DFT results

With LDA, we obtain for a sheet of PbFI an IP of 6.66 eV.
With GLLB-SC, we obtain for K2TeBrCl5 (I4mm, #107) (+2.4% uniaxial strain along [100]) a computed minimum vertical band gap of 3.904 eV.
Calculations on CoPtPd2 (I-4m2) with rev-vdW-DF2 yield a total magnetic moment per atom of 0.72 μ_B/atom.
With r2SCAN, we obtain for Mg6BiSbN (F-43m, #216) (+1% biaxial strain in the (001) plane) a theoretical density of 4.555 g cm⁻³, a mean nearest-neighbour distance of 2.386 angstrom, a minimum first-shell distance around Sb of 3.149 angstrom, a distance from Sb to its farthest first-shell neighbor of 3.191 angstrom and an out-of-plane strain ε⊥ for the (001) orientation of -1.719 %.
With r2SCAN+rVV10, we obtain for MnP2Se2 (P-3m1, #164) (remark: doubtful: it relaxed to a cell whose proportions differ from the given one's by over 8%) an enthalpy of formation of 0.08 eV/atom.
Calculations on CrPd2Ag (P4/mmm, #123) with rVV10 (remark: without LO-TO splitting) yield a highest-frequency Γ mode without LO–TO splitting of 209 cm^-1.
With MACE-MPA-0 (machine-learned potential), we obtain for MgLuPd4In2 (R-3m, #166) a modulus of rigidity (Hill average) of 24.75 GPa, a Young's modulus (Voigt–Reuss–Hill average) of 68.60 GPa, a C11 of 157.3 GPa, a C12 of 81.77 GPa, a C13 of 61.83 GPa and a C33 of 177.9 GPa.
Calculations on La4SnSe3 (I4/mmm, #139) with PET-OMat-S (machine-learned potential) yield a softest optical mode frequency at q = 0 (negative if unstable) of 62.59 cm^-1.